First-principles data

Br/Si(100), coverage 5.1 Br nm⁻², adsorbed on the clean p(2×2) buckled-dimer reconstruction, reaction HBr(g) → Br(surface) + 1/2 H2(g), 1.18 nm² cell by HSE06//r2SCAN+rVV10 (remark: r2SCAN+rVV10 missed its lab check on metals) => mean reaction energy (from zero up to this coverage) -1.73 eV
amorphous In-Ga-Zn oxide (In:Ga:Zn = 5:1:3), O atom (bonded to 2 In and 2 Zn at 1.95 to 2.19 Å) (the lower in coupling of 2 such), defect-free, quenched sample 2 by r²SCAN (remark: such values missed their lab check; a learned potential made the glass) => quadrupole coupling C_Q of ¹⁷O -1.64 MHz, field-gradient asymmetry η 0.69
t-phase (P42/nmc) HfO$_2$ with La and Al dopants on 6.25% and 6.25% of the cation sites and compensating vacancies on 3.12% of the O sublattice, stress-free, one quasi-random Hf28La2Al2O62 cell by HSE (remark: not checked against measurements; the tetragonal cell is distorted, and is tetragonal only on average) => theoretical band gap (counting any defect levels) 5.7 eV
wurtzite Zn$_{0.67}$Mg$_{0.33}$O with 8.33% Be on the cation sublattice, stress-free, one quasi-random Zn28Mg16Be4O48 cell, single domain by GGA-PBEsol (remark: not checked against measurements) => elastic constant C11 204 GPa, elastic constant C12 115 GPa, elastic constant C13 103 GPa, elastic constant C33 195 GPa, elastic constant C44 44 GPa
isolated neutral Al–Si diatomic system, lowest electronic state found by scalar-relativistic r2SCAN => energy of the next electron configuration found above the lowest (1.4 Å apart) 0.49 eV, energy of the next electron configuration found above the lowest (1.5 Å apart) 0.91 eV, energy of the next electron configuration found above the lowest (1.8 Å apart) 0.27 eV, energy of the next electron configuration found above the lowest (2 Å apart) 0.34 eV, energy of the next electron configuration found above the lowest (2.2 Å apart) 0.78 eV
AlB$_2$ (aluminum diboride) in P6/mmm by r²SCAN => lattice constant a 2.994 Å, lattice constant c 3.269 Å [expt.: a = 3, c = 3.24 Å (hexagonal)]
InGaZnO$_4$ (amorphous, low density, 4.75 g/cm³), O atom (bonded to 2 Ga and 1 Zn; 2.73 Å from the defect) at an O vacancy holding one H (charge -1; as H on metal; the missing O was bonded to 1 In, 2 Ga and 1 Zn; nearest metals Ga at 1.9 Å, Ga at 2.2 Å, In at 2.3 Å, Ga at 2.9 Å and Zn at 3.0 Å) by r²SCAN (remark: not checked against measurements; a learned potential made the glass; metals trap two of the electrons, and in HSE06 such forms are almost never as stable as charge +1; without the cell's charged background, about 0.2 eV higher per unit of positive charge; with the core hole its sign may differ) => initial-state O 1s binding-energy shift (relative to its element's mean in the defect-free film) -0.28 eV, initial-state O 1s binding-energy shift (relative to the same atom without the defect) 0.05 eV
polar orthorhombic (Pca21) HfO$_2$ with Sc on 12.5% of the cation sites and Nb on 12.5% of the cation sites, stress-free, one quasi-random Hf24Sc4Nb4O64 cell, single domain, axis 1 the long one and 3 along the polarization as counted from fluorite by LDA (remark: not checked against measurements) => elastic constant C44 91 GPa, elastic constant C55 96 GPa, elastic constant C66 138 GPa
one Li atom on free-standing monolayer 1H-WSe2 with one Se vacancy in the upper face, where it lands from above, in a periodic sheet of 80 atoms by r2SCAN+rVV10 => highest filled level relative to the vacuum (on the atom's side) -4.48 eV, lowest empty level relative to the vacuum (on the atom's side) -3.82 eV
fluorite-type lutetium dihydride, r2SCAN structure by PBEsol + Boltzmann transport with a constant mean free path (remark: the same calculation in r2SCAN missed its lab check) => ordinary weak-field Hall coefficient at 295 K (negative if electron-like) 0.137 ×10⁻¹⁰ m³/C
ZrO$_2$ (zirconia) in Pca2$_1$, O-site H, on the 4a site with 3 Zr + 1 O neighbours at a mean 2.23 Å by r2SCAN with HSE06 band edges + a polaron self-interaction correction (remark: the carriers may be the host's own; a charge may not be stable; this method missed its lab check on levels) => zero phonon line (hole capture at charge 0) 4.74 eV, relaxation energy (hole capture at charge 0) 0.80 eV, mean phonon energy (hole capture at charge 0) 65 meV, lower bound on the Huang Rhys factor (hole capture at charge 0) 12.4, classical barrier to nonradiative capture (hole capture at charge 0) 4.86 eV, emission width at 300 K (hole capture at charge 0) 0.58 eV
ZrO$_2$ in the polar orthorhombic phase (space group Pca2_1, No. 29) with uncompensated V_O on 3.12% of O sites, (111) film at -2% biaxial strain, Zr32O62 cell, single domain, axis 1 the long one and 3 along the polarization as counted from fluorite by GGA-PBEsol (remark: not checked against measurements) => elastic constant C44 84 GPa, elastic constant C55 96 GPa, elastic constant C66 131 GPa